EAM (force field) gives CoAl5 (R-3c) a mean atomic volume of 14.6 Å³ per atom.